With DFT (r2SCAN), we obtain for Bi in place of Cu at a Σ5 symmetric tilt grain boundary in FCC Cu (boundary plane (210), tilt axis [001]) (GB area per Bi atom 0.14 nm², pulled perpendicular to the GB at 0 K with Poisson contraction suppressed, GBs spaced 12 Å apart in a 30-site bicrystal of minimum transverse size 3.6 Å, strain referred to the length L0 of the pure bicrystal) a distance between the Cu-Cu neighbours that the load stretches most (at 0% strain) of 2.55 Å and a radius of the largest void, to the nearest nucleus (at 0% strain) of 2.2 Å.